We ran r²SCAN on H trapped at a vacancy of Ta in Ta2AlC (P63/mmc) (H next to 1 Al and 2 Ta) and found that its net Bader charge of hydrogen is -0.79 e and its Bader atomic volume of hydrogen is 7.1 Å^3. When the gas-phase dissociation SiHFClI⁻ → SiFClI + H⁻ is calculated with ωB97M-V//ωB97X-D3(BJ) (remark: not checked against measurements), the dissociation energy D_0 is 3.88 eV. We ran transition-state theory on ωB97M-V//PBE0-D3(BJ) on the gas-phase reaction WO2(NMe2)2 → WO2H(NMe2) + MeN=CH2 (remark: not checked against measurements) and found that its log10 of the first-order rate coefficient at the high-pressure limit, in s⁻¹, at 200 °C is -11.0, its log10 of the first-order rate coefficient at the high-pressure limit, in s⁻¹, at 300 °C is -6.8 and its log10 of the first-order rate coefficient at the high-pressure limit, in s⁻¹, at 400 °C is -3.8. When polar orthorhombic (Pca21) Hf0.5Zr0.5O2 with Ca on 3.12% of the cation sites and compensating vacancies on 1.56% of the O sites ((001) film at -3% biaxial strain, one quasi-random Zr16Hf15CaO63 cell, uniform polarization reversal with oxygen crossing the cation planes, through Pbcm) is calculated with r²SCAN (remark: the same calculation in r2SCAN+rVV10 missed its lab check; real films switch at far lower fields), the ideal coercive field from the steepest point of the switching energy profile, forward is 18.2 MV/cm and the intrinsic Ec from the steepest slope of the path (backward) is 19.6 MV/cm. We ran scalar-relativistic Hartree-Fock on a neutral Mg atom interacting with a neutral Xe atom in vacuum (b = 0 trajectory on the lowest electronic state found, as a function of relative translational energy) (remark: not checked against measurements) and found that its apsis of the collision at 1000 eV is 0.541 Å and its apsis of the collision at 3000 eV is 0.3612 Å. We ran r²SCAN on interstitial tungsten in macedonite (lead titanate) (remark: this charge state isn't settled) and found that its Bader charge on W for defect charge state q = 0 is 1.21 e. When the reaction O-H* + Si2H6 → O-SiH2(SiH3)* + H2 (first ligand exchange) on a-SiO2 (4.1 OH/nm²) (lateral cell size 1.45 nm²) is calculated with RPBE//r²SCAN+rVV10 (remark: not checked against measurements; one patch of a glass that a learned potential made), the pre-reaction adsorption energy (negative = energetically favorable) is 0.18 eV, the final-state energy with the by-product desorbed, referenced to the isolated reactants is -0.25 eV, the reaction energy ΔE at the best site sampled, with reactants and products at infinite separation is -0.48 eV, the pre-desorption reaction energy E_rxn (vs. separated reactants) is -0.24 eV and the energy of desorption of the volatile reaction product is -0.01 eV. When layer-doped Pca21 ZrO2 (La cation fraction 6.25%, adjacent cation planes parallel to the ab plane filled in succession, charge compensated by vacancies on 1.56% of the O sublattice) (uniform P → −P switching, polar ↔ spacer layer conversion, unstressed Zr30La2O63 cell) is calculated with GGA-PBEsol (remark: the same calculation in r2SCAN+rVV10 missed its lab check; real films switch at far lower fields), the ideal coercive field from the steepest point of the switching energy profile, forward is 7.4 MV/cm and the intrinsic Ec from the steepest slope of the path (backward) is 7.6 MV/cm.